First-principles data

gaseous Mn(allyl)2, name: bis(allyl)manganese
functional: r2SCAN-D4//ωB97X-D3(BJ)
remark: not checked against measurements; a ground state's spin is unsure
vertical ionisation energy (VIE): 6.37 eV
adiabatic IE with rearrangement upon ionization: 6.28 eV
EA_ad: 0.46 eV
anion vertical electron detachment energy (VEDE): 0.97 eV

gaseous Pt(C2H4)(CO)2, name: dicarbonyl(ethylene)platinum
functional: PBE0-D3(BJ)//ωB97X-D3(BJ)
remark: not checked against measurements
vertical ionisation energy (VIE): 9.20 eV
adiabatic IP: 8.43 eV
E(neutral) − E(anion) with both at the neutral equilibrium geometry: 0.33 eV
EA_ad: 0.51 eV
anion vertical electron detachment energy (VEDE): 0.54 eV

gaseous Rh(acac)(cod), name: (acetylacetonato)(1,5-cyclooctadiene)rhodium
functional: r2SCAN-D4//ωB97X-D3(BJ)
remark: not checked against measurements
vertical ionisation energy (VIE): 6.93 eV
adiabatic IP: 6.80 eV

gaseous Rh(hfac)(C2H4)2, name: bis(ethylene)(hexafluoroacetylacetonato)rhodium
functional: r2SCAN-D4//ωB97X-D3(BJ)
remark: not checked against measurements
vertical ionisation energy (VIE): 7.97 eV
adiabatic IP: 7.82 eV
E(neutral) − E(anion) with both at the neutral equilibrium geometry: 1.21 eV
EA_ad: 1.72 eV
anion vertical electron detachment energy (VEDE): 1.94 eV

gaseous PbMe2, name: dimethyllead
functional: B2GP-PLYP-D3(BJ)//ωB97X-D3(BJ)
remark: not checked against measurements
vertical ionisation energy (VIE): 8.00 eV
adiabatic IP: 7.69 eV
E(neutral) − E(anion) with both at the neutral equilibrium geometry: 0.54 eV
EA_ad: 0.63 eV
anion vertical electron detachment energy (VEDE): 0.64 eV

gaseous FeCl2(CO), name: carbonyldichloroiron
functional: PBE0-D3(BJ)//ωB97X-D3(BJ)
remark: not checked against measurements
vertical ionisation energy (VIE): 9.60 eV
adiabatic IP: 9.41 eV
E(neutral) − E(anion) with both at the neutral equilibrium geometry: 1.55 eV
EA_ad: 2.44 eV
anion vertical electron detachment energy (VEDE): 3.06 eV

gaseous SnH(OMe)2, name: hydridodimethoxotin
functional: B2GP-PLYP-D3(BJ)//ωB97X-D3(BJ)
remark: not checked against measurements
vertical ionisation energy (VIE): 8.21 eV
adiabatic IP: 7.28 eV
E(neutral) − E(anion) with both at the neutral equilibrium geometry: 1.78 eV
EA_ad: 2.54 eV
anion vertical electron detachment energy (VEDE): 3.19 eV

gaseous Ti(OH)4, name: tetrahydroxotitanium
functional: CCSD(T)//ωB97X-D3(BJ)
remark: not checked against measurements
vertical ionisation energy (VIE): 11.48 eV
adiabatic IP: 10.42 eV
EA_ad: 0.36 eV
anion vertical electron detachment energy (VEDE): 1.23 eV

gaseous SiCpMe3, name: (cyclopentadienyl)trimethylsilane
functional: r2SCAN-D4//ωB97X-D3(BJ)
remark: not checked against measurements
vertical ionisation energy (VIE): 7.95 eV
adiabatic IP: 7.55 eV

gaseous TeHF, name: fluorohydridotellurium
functional: ωB97M-V//ωB97X-D3(BJ)
remark: not checked against measurements
vertical ionisation energy (VIE): 9.20 eV
adiabatic IP: 9.15 eV
E(neutral) − E(anion) with both at the neutral equilibrium geometry: 0.51 eV
anion vertical electron detachment energy (VEDE): 2.04 eV

gaseous MoHCl2, name: dichlorohydridomolybdenum
functional: r2SCAN-D4//ωB97X-D3(BJ)
remark: not checked against measurements
vertical ionisation energy (VIE): 8.80 eV
adiabatic IP: 8.65 eV
E(neutral) − E(anion) with both at the neutral equilibrium geometry: 1.72 eV
EA_ad: 2.33 eV
anion vertical electron detachment energy (VEDE): 2.81 eV

gaseous Fe(CO)3(N2), name: tricarbonyl(dinitrogen)iron
functional: PBE0-D3(BJ)//ωB97X-D3(BJ)
remark: not checked against measurements
vertical ionisation energy (VIE): 7.78 eV
E(neutral) − E(anion) with both at the neutral equilibrium geometry: 1.30 eV
EA_ad: 1.83 eV
anion vertical electron detachment energy (VEDE): 2.23 eV

gaseous RuCl(OH), name: chloro(hydroxo)ruthenium
functional: ωB97M-V//ωB97X-D3(BJ)
remark: not checked against measurements
vertical ionisation energy (VIE): 9.91 eV
adiabatic IP: 9.18 eV
E(neutral) − E(anion) with both at the neutral equilibrium geometry: 1.98 eV
EA_ad: 2.11 eV
anion vertical electron detachment energy (VEDE): 2.20 eV

gaseous YI3, name: yttrium triiodide
functional: PBE0-D3(BJ)//ωB97X-D3(BJ)
remark: not checked against measurements
vertical ionisation energy (VIE): 9.14 eV
adiabatic IP: 8.86 eV
EA_ad: 1.88 eV

gaseous TeCl(SMe), name: chloro(methanethiolato)tellurium
functional: PBE0-D3(BJ)//ωB97X-D3(BJ)
remark: not checked against measurements
vertical ionisation energy (VIE): 8.46 eV
adiabatic IP: 8.21 eV
E(neutral) − E(anion) with both at the neutral equilibrium geometry: 0.60 eV
EA_ad: 1.85 eV
anion vertical electron detachment energy (VEDE): 3.14 eV

gaseous HfCp2H, name: bis(cyclopentadienyl)hydridohafnium
functional: PBE0-D3(BJ)//ωB97X-D3(BJ)
remark: not checked against measurements
vertical ionisation energy (VIE): 5.75 eV
adiabatic IP: 5.67 eV

gaseous ZnEt2(SMe2), name: (dimethyl sulfide)diethylzinc
functional: PBE0-D3(BJ)//ωB97X-D3(BJ)
remark: not checked against measurements
vertical ionisation energy (VIE): 7.79 eV
adiabatic IP: 7.00 eV

gaseous Mo(NMe2), name: (dimethylamido)molybdenum
functional: PBE0-D3(BJ)//ωB97X-D3(BJ)
remark: not checked against measurements
vertical ionisation energy (VIE): 6.13 eV
adiabatic IP: 6.09 eV
E(neutral) − E(anion) with both at the neutral equilibrium geometry: 0.36 eV
EA_ad: 0.41 eV
anion vertical electron detachment energy (VEDE): 0.41 eV

gaseous Co(CO)2(NO), name: dicarbonyl(nitrosyl)cobalt
functional: ωB97M-V//ωB97X-D3(BJ)
remark: spin-contaminated; not a one-electron transition, so may not be a spectrum's first strong band
vertical ionisation energy (VIE): 7.85 eV

gaseous Nb(NtBu)H, name: (tert-butylimido)hydridoniobium
functional: r2SCAN-D4//ωB97X-D3(BJ)
remark: not checked against measurements
vertical ionisation energy (VIE): 6.69 eV
adiabatic IP: 6.62 eV
E(neutral) − E(anion) with both at the neutral equilibrium geometry: 0.58 eV

gaseous Hf(EtCp), name: (ethylcyclopentadienyl)hafnium
functional: B2GP-PLYP-D3(BJ)//ωB97X-D3(BJ)
remark: not checked against measurements; spin-contaminated
vertical ionisation energy (VIE): 5.82 eV
E(neutral) − E(anion) with both at the neutral equilibrium geometry: 0.15 eV

gaseous 4-NCC6H4NH2, name: 4-aminobenzonitrile
functional: CCSD(T)//ωB97X-D3(BJ)
vertical ionisation energy (VIE): 8.48 eV
adiabatic IP: 8.23 eV

gaseous SiCl(NH2)3, name: triaminochlorosilane
functional: B2GP-PLYP-D3(BJ)//ωB97X-D3(BJ)
remark: not checked against measurements
vertical ionisation energy (VIE): 9.49 eV
adiabatic IP: 8.94 eV

gaseous Co(SiCl3)(CO)3, name: tricarbonyl(trichlorosilyl)cobalt
functional: PBE0-D3(BJ)//ωB97X-D3(BJ)
remark: not checked against measurements; the double hybrid and the other functionals disagree
vertical ionisation energy (VIE): 8.27 eV
adiabatic IP: 7.51 eV
EA_ad: 2.95 eV
anion vertical electron detachment energy (VEDE): 3.69 eV